Computed values

With DFT-PBEsol, we obtain for C4 Hf1 Si1 Ti2 in P3m1, #156 a shear modulus (Hill average) of 56.39 GPa, a Young's modulus (Hill average) of 152.5 GPa, an elastic constant C11 of 273.5 GPa, an elastic constant C12 of 133.7 GPa and an elastic constant C13 of 134.2 GPa.
Calculations on tribarium diarsenide (Ba3As2) in P-3m1, #164 with DFT-PBEsol yield a shear modulus (Hill average) of 15.02 GPa, a Young's modulus (Hill average) of 39.22 GPa, an elastic constant C11 of 57.31 GPa, an elastic constant C12 of 31.09 GPa, an elastic constant C13 of 21.22 GPa and an elastic constant C33 of 45.51 GPa.
With PET-OMat-S (machine-learned potential), we obtain for B6 Cu1 Ni5 in Cm, #8 a shear modulus (Hill average) of 66.98 GPa, a Young's modulus (Hill average) of 179.6 GPa, a Poisson's ratio (Hill average) of 0.340, a longitudinal speed of sound in a polycrystal of 6.517 km/s, a transverse speed of sound in a polycrystal of 3.206 km/s and an elastic Debye temperature of 516.0 K.
Calculations on BaAuCu in P-6m2 with PET-OMat-S (machine-learned potential) yield a shear modulus (Hill average) of 18.60 GPa, a Young's modulus (Hill average) of 48.94 GPa, an elastic constant C11 of 73.73 GPa, an elastic constant C12 of 42.10 GPa, an elastic constant C13 of 28.08 GPa and an elastic constant C33 of 60.53 GPa.
Calculations on CdAlBiTe in R3m with PET-OMAD-S (machine-learned potential) yield a shear modulus (Hill average) of 17.39 GPa, a Young's modulus (Hill average) of 45.64 GPa, an elastic constant C11 of 66.70 GPa, an elastic constant C12 of 27.74 GPa, an elastic constant C13 of 25.83 GPa and an elastic constant C33 of 73.10 GPa.
With PET-MAD-S 1.6 (machine-learned potential), we obtain for Au1 Ca1 Zn2 in R3m, #160 a shear modulus (Hill average) of 22.84 GPa, a Young's modulus (Hill average) of 59.65 GPa, an elastic constant C11 of 113.1 GPa, an elastic constant C12 of 47.09 GPa, an elastic constant C13 of 30.09 GPa and an elastic constant C33 of 56.28 GPa.
With DFT-PBEsol, we obtain for Al1 Te2 Y1 in Pm, #6 a shear modulus (Hill average) of 40.22 GPa, a Young's modulus (Hill average) of 98.80 GPa, a Poisson's ratio (Hill average) of 0.228, a longitudinal speed of sound in a polycrystal of 4.348 km/s, a transverse speed of sound in a polycrystal of 2.580 km/s and an elastic Debye temperature of 289.0 K.
Calculations on Sr2IrRuFe2Ge4 in C222 with MACE-MPA-0 (machine-learned potential) yield a shear modulus (Hill average) of 39.76 GPa, a Young's modulus (Hill average) of 100.5 GPa, a highest zone-centre vibration of the computed cell of 237.8 cm⁻¹, an energy of mixing from SrRuFeGe2 and SrIrFeGe2 in the I-4m2 structure of 2.331 meV/atom, a Poisson's ratio (Hill average) of 0.264 and a longitudinal speed of sound in a polycrystal of 4.059 km/s.
With MACE-MPA-0 (machine-learned potential), we obtain for Ba1 Ir2 Ru1 in R3m, #160 a shear modulus (Hill average) of 32.96 GPa, a Young's modulus (Hill average) of 86.96 GPa, an elastic constant C11 of 209.2 GPa, an elastic constant C12 of 109.7 GPa, an elastic constant C13 of 16.73 GPa and an elastic constant C33 of 102.9 GPa.
Calculations on Ru3 Sc2 Si3 Zr1 in Amm2, #38 with PET-MAD-S 1.6 (machine-learned potential) yield a shear modulus (Hill average) of 96.81 GPa, a Young's modulus (Hill average) of 241.1 GPa, a Poisson's ratio (Hill average) of 0.245, a longitudinal speed of sound in a polycrystal of 6.519 km/s, a transverse speed of sound in a polycrystal of 3.788 km/s and an elastic Debye temperature of 501.4 K.
With DFT-HSE06, we obtain for Sr3Ca5N4F4 in Cm a shear modulus (Hill average) of 36.50 GPa, a Young's modulus (Hill average) of 91.38 GPa, a highest zone-centre vibration of the computed cell of 509.0 cm⁻¹, an energy of mixing from Sr2NF and Ca2NF in the Fd-3m structure of 19.28 meV/atom, a Poisson's ratio (Hill average) of 0.252 and a longitudinal speed of sound in a polycrystal of 5.505 km/s.
With PET-OMAD-S (machine-learned potential), we obtain for As2 Ga4 P1 Sb1 in P-4m2, #115 a shear modulus (Hill average) of 35.47 GPa, a Young's modulus (Hill average) of 89.46 GPa, an elastic constant C11 of 116.9 GPa, an elastic constant C12 of 25.29 GPa, an elastic constant C13 of 45.85 GPa and an elastic constant C33 of 93.88 GPa.
Calculations on Al5 Co1 Ni4 in P4/mmm, #123 with PET-OMat-S (machine-learned potential) yield a shear modulus (Hill average) of 74.19 GPa, a Young's modulus (Hill average) of 192.8 GPa, an elastic constant C11 of 208.8 GPa, an elastic constant C12 of 133.1 GPa, an elastic constant C13 of 138.9 GPa and an elastic constant C33 of 202.9 GPa.
With DFT-PBEsol, we obtain for Cs1 K1 O6 Ta2 in Fm-3m, #225 a shear modulus (Hill average) of 128.2 GPa, a Young's modulus (Hill average) of 316.5 GPa, a highest zone-centre vibration of the computed cell of 845.9 cm⁻¹, a Poisson's ratio (Hill average) of 0.234, a longitudinal speed of sound in a polycrystal of 6.841 km/s and a transverse speed of sound in a polycrystal of 4.031 km/s.
Calculations on LiNbOsPb in F-43m with DFT-PBEsol yield a shear modulus (Hill average) of 58.31 GPa, a Young's modulus (Hill average) of 156.7 GPa, an elastic constant C11 of 221.7 GPa, an elastic constant C12 of 139.9 GPa and an elastic constant C44 of 73.96 GPa.
Calculations on Ni8Ga in I4/mmm with PET-OMat-S (machine-learned potential) yield a shear modulus (Hill average) of 80.56 GPa, a Young's modulus (Hill average) of 212.4 GPa, an elastic constant C11 of 329.5 GPa, an elastic constant C12 of 93.13 GPa, an elastic constant C13 of 162.4 GPa and an elastic constant C33 of 258.4 GPa.